First-principles data

Ga2InAlS6 [R3, #146] was studied in GW (G0W0@PBE), where its calculated smallest direct gap equals 1.985 eV. Within PBE, Y2ScInN4 [P2/m] (-2.4% biaxial strain in the (001) plane, other dimensions held) is found to have a calculated smallest direct gap of 0.722 eV. SnGe5Si2 [R3m] (at 4.5 GPa) was studied in PBE (remark: doubtful: the gap is so narrow that the bands may be crossed or inverted), where its calculated smallest direct gap equals 0.091 eV. Within PBE0, Ti2SrCaO6 [Amm2, #38] (ε_biax = -1% in the (001) plane) is found to have a calculated smallest direct gap of 4.731 eV. Within WC, a nanosheet of InBiTe3 is found to have a calculated smallest direct gap of 0.422 eV. Within HSE06@PBE, H2HgSnO4 [Pmc21, #26] (ε_biax = +2% in the (001) plane) is found to have a calculated smallest direct gap of 1.680 eV. Within HSE06@PBE, a nanosheet of GaTe is found to have a calculated smallest direct gap of 2.334 eV. Within LAK, Ga2AsSb [Pmm2] is found to have a calculated smallest direct gap of 0.652 eV. Experiment gives GaAs0.5Sb0.5 (alloy, F-43m) a band gap of 0.81 eV.